Relaxed structures from a DFT study of a Si dangling bond (backed by three Si, a centre of the Pb family) near the interface of Si4O5N2 on Si(001)

They can include metastable forms and reference structures, such as a clean host or a free molecule. Learned potentials proposed many of the starting structures, and made any amorphous part.

A reaction's end (H6N22O54Si154, charge -1, net moment 1 μB), relaxed in r2SCAN:
236
Lattice="11.5491 0 0 0 11.5491 0 -0.5436 -0.5228 28.8671" pbc="T T T"
O 10.912 7.293 0.159
O 0.405 11.346 0.277
O 3.306 11.322 0.309
Si 10.311 11.417 0.497
Si 9.299 3.839 0.566
O 5.151 6.022 0.583
Si 4.573 7.532 0.645
Si 4.947 11.253 0.625
Si 2.199 3.558 0.655
Si 5.197 3.282 0.826
Si 9.47 7.449 1.007
Si 2.275 7.584 1.012
Si 1.849 11.35 1.111
Si 9.563 1.784 1.804
O 5.564 8.075 1.817
Si 5.473 5.234 2.032
Si 1.792 5.522 2.019
Si 9.555 9.582 1.957
Si 5.488 1.454 2.129
Si 1.838 1.825 2.224
Si 9.378 5.512 2.223
Si 5.539 9.663 2.28
Si 1.82 9.422 2.372
Si 7.586 1.72 3.253
Si 11.355 1.855 3.404
Si 7.39 5.603 3.412
Si 11.402 5.558 3.423
Si 7.62 9.651 3.385
Si 3.65 5.558 3.5
Si 11.341 9.453 3.51
Si 3.698 1.723 3.623
Si 3.692 9.563 3.731
Si 7.491 3.647 4.731
Si 7.501 7.607 4.704
Si 7.586 -0.066 4.814
Si 11.354 7.496 4.812
Si 11.365 11.445 4.782
Si 3.697 3.684 4.911
Si 11.376 3.7 4.853
Si 3.697 7.511 4.872
Si 3.645 11.445 5.045
Si 9.407 7.53 6.138
Si 9.478 -0.109 6.191
Si 1.743 3.682 6.232
Si 5.641 3.674 6.214
Si 9.411 3.699 6.158
Si 1.734 7.533 6.186
Si 5.64 7.555 6.181
Si 5.66 11.426 6.218
Si 1.671 11.431 6.251
Si 5.643 5.626 7.548
Si 9.42 5.626 7.536
Si 1.71 9.472 7.534
Si 5.617 9.482 7.548
Si 9.443 9.477 7.506
Si 1.724 1.78 7.607
Si 5.623 1.767 7.589
Si 9.453 1.792 7.565
Si 1.742 5.626 7.573
Si 3.678 1.753 8.919
Si 7.535 1.76 8.94
Si 3.695 5.635 8.915
Si 7.532 5.631 8.944
Si 11.354 5.63 8.924
Si 3.649 9.494 8.873
Si 7.538 9.491 8.908
Si 11.356 9.485 8.903
Si 11.363 1.779 8.954
Si -0.178 -0.159 10.312
Si 3.658 -0.168 10.285
Si 7.521 -0.16 10.319
Si -0.173 3.695 10.294
Si 3.683 3.678 10.26
Si 7.52 3.682 10.273
Si -0.175 7.586 10.272
Si 3.659 7.594 10.258
Si 7.53 7.583 10.278
Si 9.436 3.645 11.615
Si 1.771 3.658 11.636
Si 5.596 3.687 11.627
Si 9.462 7.609 11.626
Si 5.583 7.661 11.608
Si 1.76 -0.169 11.685
Si 5.563 -0.158 11.662
Si 9.454 -0.153 11.682
Si 1.746 7.562 11.652
Si 9.48 5.616 12.84
Si 5.537 5.696 12.848
Si 5.56 1.76 13.016
Si 1.754 5.59 12.961
Si 1.746 1.756 13.061
Si 9.44 1.762 13.057
Si 1.801 9.464 13.076
Si 5.613 9.526 13.111
Si 9.445 9.496 13.075
Si 7.515 5.775 14.045
Si -0.215 5.442 14.251
Si 3.692 5.676 14.312
Si -0.186 1.712 14.443
Si 7.477 1.728 14.384
Si 3.674 1.815 14.441
Si -0.153 9.422 14.399
Si 3.708 9.461 14.528
Si 7.553 9.625 14.519
Si 7.324 3.861 15.292
Si -0.128 7.367 15.53
Si 7.524 7.548 15.594
Si -0.189 -0.235 15.811
Si 3.734 -0.099 15.82
Si -0.265 3.617 15.837
Si 3.609 3.81 15.751
Si 3.729 7.477 15.877
Si 7.62 -0.015 16.058
Si 9.066 3.86 16.75
Si 5.62 4.447 16.805
Si 9.483 7.088 16.774
Si 5.775 6.797 16.949
Si 1.68 6.88 16.928
Si 1.744 0.176 17.027
H 1.722 1.674 17.057
Si 1.699 4.377 17.065
Si 5.58 -0.043 17.313
N 9.283 5.431 17.416
Si 9.678 -0.038 17.476
O 8.305 2.765 17.793
O 1.364 7.846 18.235
O 5.364 10.112 18.222
N 5.651 1.341 18.44
O 6.037 3.953 18.357
N 9.77 7.635 18.42
O 10.239 1.118 18.54
O 6.276 6.976 18.513
O 9.472 10.239 18.473
Si 6.9 2.601 18.612
O 1.979 3.714 18.556
Si 9.697 6.007 18.947
Si 1.841 -0.055 19.36
Si 9.384 8.937 19.425
O 11.128 5.44 19.464
N 3.557 -0.106 19.626
O 3.411 8.666 19.574
Si 4.425 9.938 19.559
Si 1.801 8.373 19.69
Si 4.539 1.318 19.798
Si 7.133 7.059 19.886
Si 10.865 1.323 20.039
N 1.043 1.487 19.959
Si 1.92 3.038 20.031
N 7.796 8.663 20.019
O 7.4 2.32 20.12
N 8.481 5.921 20.126
N 1.18 9.989 20.06
N 3.482 2.524 20.576
O 1.352 7.1 20.686
O 7.555 -0.304 20.814
Si 0.441 5.699 20.819
O 10.365 9.026 20.771
O 5.407 9.702 20.824
O 10.601 -0.003 20.921
O 10.144 2.504 20.896
H 6.143 6.831 20.94
O 1.322 4.293 20.98
Si 7.013 9.741 21.074
Si 7.045 1.183 21.241
Si -0.107 10.195 21.184
N 5.365 1.155 21.354
Si 9.009 5.644 21.731
N 10.744 5.867 22.031
H 2.894 0.526 22.094
Si 3.875 1.613 22.078
O 8.619 4.155 22.229
Si 9.251 2.672 22.264
O 7.997 1.649 22.463
O 8.097 6.694 22.562
O 7.317 9.271 22.609
O 0.537 10.373 22.674
Si 7.229 7.817 23.321
O 5.64 7.428 23.367
O 3.945 2.052 23.649
O 10.178 2.451 23.559
H 1.243 4.719 23.738
Si 10.957 6.163 23.719
O 10.799 7.749 24.067
Si 1.008 10.894 24.164
H 7.074 4.384 24.333
N 0.859 5.463 24.306
O 3.227 8.093 24.332
O 2.517 -0.065 24.37
O 9.645 5.537 24.461
O 0.058 0.561 24.627
Si 4.707 7.515 24.687
Si 3.582 1.044 24.917
Si 10.489 1.676 24.94
N 7.834 7.752 24.922
N 0.877 9.488 25.125
N 7.107 4.956 25.166
Si 8.382 6.089 25.321
Si 10.904 8.759 25.341
O 4.917 0.274 25.417
O 4.599 6.03 25.37
O 9.789 9.922 25.423
Si 2.197 8.506 25.54
O 9.209 0.928 25.595
N 5.377 8.625 25.818
O 11.004 2.794 25.973
Si 1.348 5.551 25.963
Si 7.058 8.836 26.036
N 7.273 10.557 26.019
O 3.029 1.954 26.133
Si 5.731 5.147 26.166
O 1.809 7.08 26.209
Si 8.901 11.022 26.24
O 2.478 4.472 26.387
O 2.959 9.387 26.646
Si 5.932 -0.078 26.654
O 10.878 7.918 26.716
N 5.097 3.674 26.789
N 8.868 6.16 26.944
Si 3.403 3.291 27.016
N 0.004 5.26 27.004
Si 4.452 9.106 27.172
O 6.492 1.303 27.293
Si -0.393 3.62 27.349
O 6.294 6.04 27.411
Si 10.458 6.514 27.425
O 7.452 8.385 27.552
O 9.23 11.014 27.829
Si 6.079 2.755 27.928
N 5.1 10.541 27.877
Si 7.626 6.799 27.953
O 0.731 2.837 28.191
O 4.366 7.883 28.205
O 9.89 3.595 28.315
O 7.437 3.451 28.463
H 1.211 7.308 28.524
N 3.193 2.989 28.726

A reaction's end (H6N22O54Si154, charge -1, net moment 1 μB), relaxed in r2SCAN:
236
Lattice="11.5491 0 0 0 11.5491 0 -0.5436 -0.5228 28.8671" pbc="T T T"
O 10.904 7.309 0.16
O 3.299 11.338 0.307
O 0.397 11.362 0.276
Si 10.303 11.433 0.495
Si 9.291 3.854 0.566
O 5.143 6.037 0.583
Si 4.566 7.548 0.644
Si 4.94 11.268 0.622
Si 2.192 3.573 0.653
Si 5.191 3.297 0.825
Si 9.461 7.465 1.007
Si 2.268 7.601 1.011
Si 1.842 11.366 1.109
Si 9.556 1.8 1.803
O 5.558 8.091 1.816
Si 5.466 5.25 2.032
Si 1.786 5.539 2.016
Si 9.548 9.599 1.957
Si 5.482 1.469 2.128
Si 1.831 1.84 2.223
Si 9.371 5.529 2.223
Si 5.533 9.679 2.278
Si 1.814 9.439 2.371
Si 7.579 1.737 3.252
Si 11.348 1.871 3.402
Si 7.382 5.62 3.411
Si 11.396 5.575 3.421
Si 7.613 9.668 3.384
Si 3.643 5.574 3.499
Si 11.335 9.47 3.51
Si 3.691 1.74 3.621
Si 3.686 9.58 3.73
Si 7.485 3.665 4.73
Si 7.494 7.625 4.703
Si 11.359 -0.086 4.781
Si 7.58 -0.049 4.813
Si 11.348 7.513 4.811
Si 3.69 3.7 4.909
Si 11.37 3.717 4.851
Si 3.691 7.528 4.871
Si 3.639 -0.086 5.044
Si 9.401 7.549 6.136
Si 1.665 -0.1 6.25
Si 5.654 -0.104 6.217
Si 9.473 -0.09 6.19
Si 1.737 3.7 6.23
Si 5.634 3.692 6.212
Si 9.405 3.717 6.155
Si 1.728 7.551 6.184
Si 5.635 7.574 6.181
Si 5.638 5.643 7.546
Si 9.414 5.645 7.534
Si 1.705 9.491 7.533
Si 5.612 9.501 7.546
Si 9.438 9.496 7.504
Si 1.718 1.799 7.606
Si 5.618 1.787 7.589
Si 9.448 1.813 7.564
Si 1.736 5.643 7.571
Si 3.672 1.774 8.918
Si 7.531 1.782 8.939
Si 7.527 5.645 8.941
Si 11.348 5.65 8.922
Si 3.689 5.655 8.912
Si 3.645 9.514 8.871
Si 7.534 9.511 8.905
Si 11.351 9.506 8.9
Si 11.357 1.8 8.954
Si -0.182 -0.139 10.31
Si 3.654 -0.147 10.283
Si 7.518 -0.137 10.316
Si -0.178 3.717 10.293
Si 3.68 3.7 10.259
Si 7.519 3.701 10.279
Si -0.18 7.607 10.269
Si 3.652 7.615 10.256
Si 7.524 7.599 10.27
Si 1.766 3.688 11.632
Si 5.592 3.708 11.629
Si 9.436 3.66 11.624
Si 9.453 7.621 11.616
Si 5.58 7.681 11.601
Si 1.756 -0.148 11.682
Si 5.561 -0.137 11.658
Si 9.45 -0.135 11.681
Si 1.74 7.59 11.652
Si 9.479 5.636 12.843
Si 5.534 5.721 12.846
Si 1.744 1.784 13.048
Si 5.559 1.78 13.016
Si 1.75 5.62 12.961
Si 9.445 1.773 13.067
Si 1.794 9.492 13.081
Si 5.608 9.545 13.102
Si 9.431 9.505 13.06
Si 7.512 5.796 14.045
Si -0.214 5.477 14.257
Si 3.689 5.725 14.309
Si -0.169 1.738 14.45
Si 7.475 1.746 14.387
Si 3.665 1.866 14.428
Si -0.177 9.45 14.386
Si 3.712 9.511 14.527
Si 7.546 9.641 14.511
Si 7.322 3.881 15.292
Si -0.126 7.402 15.542
Si 7.521 7.568 15.594
Si 3.611 3.849 15.733
Si -0.198 -0.209 15.805
Si 3.727 -0.023 15.813
Si -0.269 3.641 15.833
Si 3.72 7.52 15.886
Si 7.611 -0.003 16.054
Si 9.062 3.88 16.753
Si 5.617 4.47 16.802
Si 9.481 7.107 16.775
Si 5.768 6.82 16.947
Si 1.679 6.869 16.941
Si 1.7 4.375 17.045
Si 1.762 11.145 17.031
H 1.923 9.663 17.124
Si 5.57 -0.026 17.307
N 9.286 5.449 17.417
Si 9.667 -0.024 17.471
O 8.296 2.787 17.795
O 5.344 10.123 18.206
O 1.353 7.704 18.322
N 5.647 1.352 18.441
O 6.024 3.967 18.353
N 9.766 7.653 18.421
O 10.218 1.135 18.533
O 1.983 3.666 18.516
O 6.272 6.988 18.511
O 9.469 10.254 18.469
Si 6.891 2.617 18.612
Si 9.7 6.026 18.949
Si 1.83 -0.05 19.348
Si 9.377 8.953 19.424
O 11.13 5.464 19.47
Si 4.411 9.943 19.549
N 3.546 -0.099 19.618
O 3.403 8.665 19.574
Si 1.798 8.356 19.723
Si 4.532 1.322 19.795
N 1.037 1.488 19.923
Si 7.13 7.071 19.884
Si 10.857 1.33 20.026
Si 1.917 3.037 20.011
N 7.788 8.676 20.013
O 7.391 2.335 20.12
N 8.48 5.935 20.125
N 1.176 9.982 20.068
N 3.474 2.527 20.571
O 7.547 -0.293 20.808
Si 0.44 5.708 20.831
O 1.351 7.111 20.761
O 10.35 9.039 20.776
O 5.398 9.713 20.811
O 10.601 0.006 20.909
O 10.145 2.511 20.893
H 6.141 6.842 20.938
O 1.321 4.295 20.953
Si 7.002 9.752 21.067
Si 7.038 1.193 21.238
Si -0.113 10.201 21.186
N 5.357 1.161 21.353
Si 9.002 5.65 21.731
N 10.736 5.862 22.038
H 2.883 0.533 22.091
Si 3.866 1.619 22.074
O 8.609 4.16 22.223
Si 9.247 2.679 22.258
O 7.995 1.654 22.458
O 8.09 6.699 22.563
O 7.305 9.279 22.602
O 0.523 10.391 22.678
Si 7.22 7.825 23.318
O 5.632 7.437 23.366
O 3.935 2.063 23.644
O 10.174 2.461 23.556
Si 10.949 6.17 23.722
H 1.227 4.718 23.75
O 10.792 7.758 24.068
Si 0.999 10.908 24.166
H 7.064 4.399 24.334
N 0.853 5.474 24.31
O 3.219 8.106 24.331
O 2.509 -0.053 24.37
O 9.636 5.546 24.465
O 0.053 0.577 24.634
Si 4.699 7.527 24.686
Si 3.575 1.056 24.915
Si 10.481 1.69 24.94
N 7.827 7.765 24.919
N 0.869 9.5 25.125
N 7.099 4.969 25.167
Si 8.373 6.102 25.322
Si 10.896 8.77 25.339
O 4.91 0.289 25.415
O 4.59 6.043 25.372
O 9.781 9.934 25.421
Si 2.189 8.519 25.539
O 9.201 0.941 25.592
N 5.369 8.638 25.815
O 10.991 2.811 25.973
Si 1.341 5.565 25.966
Si 7.05 8.849 26.033
N 7.265 10.571 26.016
O 3.022 1.969 26.131
Si 5.723 5.161 26.167
O 1.802 7.094 26.21
Si 8.893 11.034 26.237
O 2.471 4.486 26.39
O 2.952 9.402 26.644
Si 5.925 -0.063 26.651
O 10.87 7.931 26.715
N 5.09 3.688 26.789
N 8.86 6.174 26.944
Si 3.396 3.303 27.015
N -0.003 5.275 27.007
Si 4.445 9.12 27.169
O 6.485 1.317 27.292
Si -0.4 3.635 27.35
O 6.286 6.054 27.412
Si 10.449 6.529 27.426
O 7.444 8.4 27.549
O 9.223 11.028 27.826
Si 6.073 2.769 27.927
N 5.093 10.555 27.874
Si 7.617 6.814 27.952
O 0.726 2.851 28.188
O 4.36 7.898 28.204
O 9.885 3.611 28.32
O 7.431 3.465 28.461
H 1.204 7.326 28.524
N 3.187 3.001 28.725

A reaction's end (H6N22O54Si154, charge -1, net moment 1 μB), relaxed in HSE06:
236
Lattice="11.5491 0 0 0 11.5491 0 -0.5436 -0.5228 28.8671" pbc="T T T"
O 10.914 7.28 0.156
O 0.398 11.348 0.305
O 3.3 11.316 0.327
Si 10.307 11.416 0.52
Si 9.301 3.826 0.57
O 5.15 6.028 0.604
Si 4.939 11.249 0.632
Si 2.198 3.564 0.665
Si 4.572 7.536 0.669
Si 5.181 3.289 0.831
Si 9.476 7.444 1.003
Si 2.275 7.581 1.04
Si 1.845 11.349 1.128
Si 9.567 1.783 1.824
O 5.564 8.079 1.838
Si 5.468 5.237 2.046
Si 1.798 5.519 2.043
Si 9.559 9.575 1.969
Si 5.482 1.457 2.132
Si 1.843 1.827 2.234
Si 9.382 5.508 2.223
Si 5.537 9.665 2.294
Si 1.818 9.423 2.389
Si 7.583 1.719 3.259
Si 11.36 1.856 3.416
Si 7.394 5.599 3.417
Si 11.401 5.555 3.433
Si 7.621 9.649 3.393
Si 3.652 5.559 3.518
Si 11.34 9.451 3.525
Si 3.701 1.723 3.634
Si 3.692 9.565 3.744
Si 7.493 3.644 4.737
Si 7.503 7.605 4.708
Si 7.587 -0.066 4.819
Si 11.354 7.493 4.821
Si 11.367 11.446 4.79
Si 3.701 3.683 4.922
Si 11.377 3.7 4.864
Si 3.698 7.513 4.883
Si 3.646 11.447 5.056
Si 9.407 7.529 6.143
Si 9.479 -0.108 6.195
Si 1.746 3.682 6.239
Si 5.646 3.673 6.221
Si 9.411 3.697 6.163
Si 1.735 7.532 6.192
Si 5.644 7.555 6.187
Si 5.663 11.425 6.223
Si 1.671 11.431 6.257
Si 9.421 5.625 7.539
Si 1.712 9.472 7.538
Si 9.445 9.477 7.508
Si 1.725 1.78 7.612
Si 5.627 1.766 7.594
Si 9.455 1.792 7.569
Si 1.745 5.626 7.578
Si 5.646 5.626 7.552
Si 5.62 9.482 7.551
Si 3.68 1.752 8.921
Si 7.538 1.759 8.942
Si 3.698 5.636 8.917
Si 7.534 5.632 8.947
Si 11.355 5.63 8.926
Si 3.652 9.495 8.873
Si 7.541 9.492 8.909
Si 11.358 9.486 8.903
Si 11.364 1.779 8.957
Si -0.176 -0.16 10.312
Si 3.66 -0.168 10.285
Si 7.524 -0.16 10.32
Si -0.171 3.696 10.293
Si 3.686 3.678 10.259
Si 7.523 3.683 10.272
Si -0.173 7.588 10.27
Si 3.66 7.596 10.258
Si 7.533 7.584 10.278
Si 9.438 3.646 11.612
Si 1.774 3.66 11.632
Si 5.599 3.686 11.622
Si 1.748 7.564 11.649
Si 9.465 7.613 11.623
Si 5.585 7.663 11.605
Si 1.762 -0.168 11.684
Si 5.566 -0.159 11.66
Si 9.456 -0.152 11.681
Si 9.485 5.619 12.832
Si 5.539 5.696 12.837
Si 5.563 1.761 13.01
Si 1.758 5.592 12.955
Si 1.748 1.759 13.055
Si 9.443 1.764 13.052
Si 1.802 9.465 13.073
Si 5.616 9.526 13.108
Si 9.447 9.498 13.073
Si 7.517 5.776 14.031
Si -0.211 5.446 14.244
Si 3.698 5.676 14.301
Si -0.184 1.718 14.436
Si 7.479 1.729 14.377
Si 3.677 1.816 14.432
Si -0.152 9.424 14.397
Si 3.71 9.46 14.522
Si 7.555 9.627 14.515
Si 7.329 3.865 15.279
Si -0.125 7.368 15.526
Si 7.528 7.543 15.579
Si 3.613 3.812 15.737
Si -0.189 -0.227 15.802
Si 3.732 -0.097 15.809
Si -0.264 3.624 15.827
Si 3.738 7.471 15.863
Si 7.617 -0.011 16.051
Si 9.066 3.864 16.742
Si 5.623 4.449 16.788
Si 9.482 7.08 16.764
Si 5.784 6.795 16.94
Si 1.692 6.875 16.914
Si 1.743 0.194 17.013
H 1.724 1.694 17.025
Si 1.704 4.377 17.051
Si 5.572 -0.035 17.306
N 9.287 5.43 17.416
Si 9.677 -0.033 17.469
O 8.296 2.762 17.771
O 1.391 7.834 18.226
O 5.357 10.124 18.215
O 6.034 3.949 18.336
N 5.642 1.348 18.427
N 9.756 7.639 18.405
O 10.236 1.114 18.54
O 1.976 3.718 18.543
O 6.29 6.98 18.5
O 9.471 10.24 18.453
Si 6.896 2.6 18.595
Si 9.694 6.017 18.944
Si 1.842 -0.046 19.346
Si 9.383 8.944 19.41
O 11.122 5.459 19.466
N 3.555 -0.095 19.614
O 3.418 8.676 19.573
Si 4.425 9.952 19.553
Si 1.812 8.376 19.679
Si 4.535 1.328 19.786
N 1.043 1.494 19.944
Si 7.139 7.073 19.877
Si 10.868 1.319 20.035
Si 1.917 3.046 20.018
N 7.799 8.676 20.014
N 1.189 9.993 20.04
O 7.399 2.314 20.098
N 8.483 5.937 20.127
N 3.475 2.528 20.568
O 1.356 7.109 20.677
O 10.376 9.032 20.745
O 7.553 -0.299 20.831
Si 0.442 5.713 20.814
O 5.409 9.716 20.813
O 10.618 -0.008 20.913
O 10.146 2.485 20.907
H 6.143 6.85 20.928
O 1.319 4.304 20.964
Si 7.011 9.746 21.072
Si 7.039 1.192 21.23
Si -0.094 10.191 21.169
N 5.36 1.169 21.336
Si 9.013 5.655 21.73
N 10.748 5.885 22.03
H 2.896 0.521 22.082
Si 3.872 1.613 22.065
O 8.639 4.16 22.215
Si 9.248 2.671 22.265
O 7.978 1.671 22.453
O 8.085 6.689 22.562
O 7.304 9.262 22.603
O 0.55 10.36 22.661
Si 7.216 7.812 23.318
O 5.63 7.427 23.37
O 3.949 2.042 23.638
O 10.153 2.438 23.574
H 1.257 4.75 23.721
Si 10.951 6.17 23.72
O 10.792 7.751 24.081
Si 1.006 10.885 24.152
H 7.076 4.378 24.345
N 0.847 5.462 24.308
O 3.226 8.08 24.342
O 2.505 -0.055 24.362
O 9.635 5.545 24.45
O 0.04 0.541 24.606
Si 4.707 7.509 24.697
Si 3.582 1.042 24.91
Si 10.482 1.657 24.945
N 7.819 7.751 24.92
N 0.88 9.481 25.12
N 7.109 4.955 25.171
Si 8.377 6.095 25.315
O 4.906 0.261 25.417
O 4.61 6.026 25.379
Si 10.907 8.755 25.354
Si 2.194 8.493 25.544
O 9.785 9.906 25.462
O 9.213 0.91 25.614
N 5.369 8.62 25.829
O 11.014 2.764 25.982
Si 1.341 5.541 25.961
Si 7.049 8.833 26.041
N 7.266 10.554 26.035
O 3.043 1.96 26.125
Si 5.739 5.145 26.176
O 1.805 7.068 26.21
Si 8.896 11.011 26.266
O 2.472 4.466 26.382
Si 5.917 -0.086 26.658
O 10.898 7.907 26.723
O 2.953 9.368 26.654
N 5.098 3.678 26.799
N 8.872 6.169 26.934
Si 3.403 3.293 27.014
N -0.005 5.245 26.998
Si 4.444 9.097 27.184
O 6.462 1.298 27.298
Si -0.401 3.606 27.35
O 6.305 6.032 27.421
Si 10.461 6.506 27.423
O 7.449 8.38 27.551
Si 6.066 2.749 27.939
Si 7.635 6.799 27.948
N 5.087 10.535 27.883
O 9.219 11.01 27.855
O 0.714 2.845 28.218
O 4.361 7.888 28.231
O 9.868 3.577 28.297
O 7.425 3.421 28.492
H 1.216 7.286 28.548
N 3.184 2.995 28.724

A reaction's end (H6N22O54Si154, charge -1, net moment 1 μB), relaxed in HSE06:
236
Lattice="11.5491 0 0 0 11.5491 0 -0.5436 -0.5228 28.8671" pbc="T T T"
O 10.92 7.276 0.156
O 3.306 11.319 0.331
O 0.402 11.352 0.311
Si 10.311 11.409 0.526
Si 9.306 3.825 0.567
O 5.153 6.029 0.604
Si 4.946 11.25 0.629
Si 2.206 3.565 0.669
Si 4.577 7.537 0.672
Si 5.187 3.288 0.829
Si 9.482 7.442 1.002
Si 2.281 7.581 1.039
Si 1.852 11.351 1.129
Si 9.578 1.782 1.823
O 5.57 8.077 1.842
Si 5.476 5.236 2.044
Si 1.809 5.521 2.044
Si 9.57 9.571 1.972
Si 5.492 1.457 2.13
Si 1.854 1.827 2.238
Si 9.392 5.506 2.221
Si 5.546 9.666 2.29
Si 1.826 9.425 2.387
Si 7.595 1.717 3.257
Si 11.37 1.856 3.417
Si 7.403 5.598 3.414
Si 11.412 5.553 3.433
Si 7.631 9.651 3.388
Si 3.663 5.56 3.518
Si 11.351 9.451 3.526
Si 3.713 1.722 3.635
Si 3.701 9.568 3.739
Si 7.511 3.643 4.728
Si 7.517 7.608 4.696
Si 7.6 -0.067 4.816
Si 11.37 7.493 4.815
Si 11.38 11.447 4.788
Si 3.717 3.682 4.919
Si 11.392 3.699 4.863
Si 3.711 7.517 4.874
Si 3.659 11.447 5.055
Si 9.421 7.531 6.13
Si 9.493 -0.106 6.192
Si 1.762 3.682 6.234
Si 5.667 3.67 6.209
Si 9.426 3.698 6.157
Si 1.751 7.533 6.184
Si 5.66 7.56 6.17
Si 5.678 11.426 6.217
Si 1.684 11.433 6.255
Si 5.675 5.63 7.526
Si 9.438 5.629 7.529
Si 1.728 9.472 7.533
Si 5.639 9.48 7.543
Si 9.463 9.476 7.503
Si 1.741 1.781 7.611
Si 5.646 1.767 7.588
Si 9.469 1.794 7.566
Si 1.765 5.628 7.571
Si 3.701 1.756 8.915
Si 7.554 1.76 8.939
Si 3.732 5.637 8.887
Si 7.551 5.639 8.932
Si 11.373 5.635 8.916
Si 3.672 9.495 8.863
Si 7.559 9.488 8.901
Si 11.376 9.486 8.898
Si 11.379 1.782 8.953
Si 3.716 3.695 10.233
Si 3.695 7.586 10.231
Si -0.153 -0.16 10.302
Si 3.682 -0.167 10.275
Si 7.542 -0.164 10.309
Si -0.153 3.705 10.281
Si 7.539 3.694 10.253
Si -0.149 7.588 10.264
Si 7.555 7.584 10.271
Si 1.804 3.683 11.598
Si 5.622 3.696 11.608
Si 9.449 3.66 11.591
Si 1.789 7.548 11.621
Si 9.487 7.619 11.619
Si 5.607 7.667 11.597
Si 1.786 -0.166 11.675
Si 5.588 -0.161 11.655
Si 9.473 -0.154 11.667
Si 9.501 5.624 12.827
Si 5.548 5.701 12.834
Si 1.799 1.784 13.017
Si 5.58 1.768 12.991
Si 9.453 1.773 13.017
Si 1.774 5.591 12.954
Si 1.857 9.446 13.039
Si 5.629 9.527 13.112
Si 9.476 9.506 13.076
Si 7.53 5.787 14.02
Si -0.203 5.437 14.245
Si -0.147 1.753 14.347
Si 3.711 5.662 14.307
Si -0.09 9.385 14.345
Si 7.498 1.748 14.356
Si 3.707 1.801 14.423
Si 3.729 9.473 14.537
Si 7.573 9.627 14.514
Si 7.338 3.878 15.272
Si 0.279 -0.198 15.548
Si -0.108 7.361 15.531
Si 7.535 7.545 15.582
Si 3.615 3.783 15.734
Si 3.677 -0.081 15.832
Si -0.245 3.594 15.82
Si 3.739 7.468 15.855
Si 7.549 0.004 16.026
H 10.529 -0.25 16.604
Si 9.074 3.867 16.735
Si 5.619 4.448 16.779
Si 9.489 7.092 16.774
Si 1.702 6.844 16.919
Si 5.779 6.797 16.935
Si 1.811 0.602 17.032
Si 1.711 4.333 17.046
Si 5.522 -0.026 17.302
N 9.297 5.433 17.413
Si 9.426 0.037 17.679
O 8.282 2.753 17.751
O 1.381 7.797 18.227
O 5.344 10.136 18.225
O 6.039 3.961 18.331
N 5.619 1.36 18.418
N 9.73 7.649 18.425
O 6.284 6.976 18.497
O 10.158 1.132 18.646
Si 6.879 2.6 18.587
O 1.955 3.749 18.566
O 9.329 10.249 18.555
Si 9.68 6.017 18.951
Si 1.809 -0.022 19.276
O 11.107 5.463 19.473
Si 9.335 8.917 19.473
N 3.522 -0.089 19.612
O 3.391 8.682 19.57
Si 4.39 9.963 19.553
Si 1.784 8.386 19.664
Si 4.498 1.335 19.772
Si 7.103 7.036 19.893
N 1.009 1.514 19.986
Si 1.891 3.056 20.029
N 1.148 10.003 20.004
Si 10.857 1.336 20.122
O 7.4 2.293 20.083
N 8.466 5.917 20.13
N 7.758 8.634 20.076
N 3.454 2.538 20.569
O 1.326 7.129 20.685
O 7.525 -0.311 20.843
Si 0.429 5.724 20.818
O 10.353 9.034 20.779
O 5.37 9.717 20.82
H 6.097 6.77 20.925
O 10.602 -0.003 20.976
O 10.124 2.507 20.971
O 1.306 4.319 20.982
Si 6.965 9.739 21.097
Si 7.013 1.188 21.225
Si -0.096 10.191 21.172
N 5.337 1.175 21.32
Si 8.996 5.655 21.737
N 10.728 5.884 22.035
H 2.878 0.524 22.085
Si 3.852 1.616 22.058
Si 9.2 2.685 22.307
O 8.594 4.175 22.251
O 7.934 1.677 22.461
O 8.078 6.709 22.558
O 7.257 9.277 22.636
O 0.575 10.339 22.657
Si 7.201 7.815 23.328
O 5.62 7.408 23.38
O 3.943 2.042 23.634
O 10.096 2.451 23.619
H 1.268 4.772 23.706
Si 10.943 6.171 23.72
O 10.786 7.752 24.083
Si 1.005 10.882 24.146
H 7.066 4.389 24.343
N 0.84 5.462 24.308
O 3.22 8.081 24.348
O 2.5 -0.054 24.372
O 9.63 5.548 24.459
O 0.026 0.538 24.581
Si 4.698 7.506 24.703
Si 3.58 1.044 24.905
N 7.811 7.75 24.927
Si 10.477 1.65 24.96
N 0.874 9.484 25.126
N 7.104 4.957 25.176
Si 8.372 6.097 25.321
O 4.905 0.264 25.415
O 4.601 6.027 25.394
Si 10.905 8.753 25.356
Si 2.187 8.493 25.549
O 9.779 9.901 25.469
O 9.218 0.905 25.65
N 5.364 8.62 25.831
O 11.035 2.748 25.993
Si 1.338 5.539 25.958
Si 7.043 8.832 26.046
N 7.263 10.552 26.04
O 3.045 1.959 26.127
Si 5.736 5.147 26.181
O 1.802 7.065 26.214
Si 8.893 11.001 26.279
O 2.47 4.464 26.384
Si 5.915 -0.084 26.654
O 10.896 7.903 26.724
O 2.946 9.365 26.663
N 5.098 3.678 26.802
N 8.87 6.169 26.94
Si 3.403 3.292 27.013
N -0.005 5.241 26.998
Si 4.44 9.099 27.185
O 6.463 1.297 27.299
Si -0.395 3.602 27.352
O 6.304 6.029 27.43
Si 10.461 6.503 27.422
O 7.442 8.38 27.558
Si 6.068 2.749 27.937
N 5.085 10.538 27.881
O 9.213 10.988 27.868
Si 7.633 6.8 27.952
O 0.712 2.845 28.233
O 4.364 7.893 28.237
O 9.869 3.577 28.293
O 7.425 3.418 28.498
H 1.223 7.282 28.546
N 3.188 2.995 28.726
